First-principles data

## rhombohedral Ge<sub>4</sub>Sb<sub>2</sub>Te<sub>7</sub>
HSE06 results
calculated direct band gap: 0.643 eV

## C<sub>5</sub>N<sub>4</sub> (R3c)
BEEF-vdW results
calculated direct band gap: 6.143 eV

## TiSiO4 (I41/a), +1.5% uniaxial strain along [110]
HSE06 results
calculated direct band gap: 4.138 eV

## SrSc2S3O (Cmc21)
DD-RSH-CAM results
calculated direct band gap: 2.484 eV

## cubic ZrPbO<sub>3</sub> (Pm-3m)
GW (G0W0 from r2SCAN) results
calculated direct band gap: 3.118 eV
median optical transition energy E<sub>med</sub>: 6.624 eV

## Zn<sub>4</sub>PbS<sub>4</sub>Te (Imm2)
HSE06 results
calculated direct band gap: 1.296 eV

## W3MoO12 (Pmm2), +1% biaxial strain in the (010) plane, other dimensions held
HSE06@PBE results
calculated direct band gap: 1.982 eV

## pyrochlore Pt<sub>2</sub>Lu<sub>2</sub>O<sub>7</sub>, biaxially strained by -3.6% in the (111) plane, cell otherwise fixed
r2SCAN results
calculated direct band gap: 2.514 eV